Calculated properties

r2SCAN meta-GGA run on interstitial H near the interface of SiO2 on 4H-SiC(11-20), 4.3 Å into the amorphous SiO2 from interface 1, bonded to 1 O at charge +1, bonded to 1 Si at charge -1 (remark: one site in one model; a metastable level in HSE06; its rebonding leaves an atom further out short of a bond; the H stays a proton, with its electrons on the stack's own atoms; not converged with the cell's size; the same calculation in HSE06 missed its lab check) finished: ε(+1/0) − E_VBM, 4H-SiC = 2.17 eV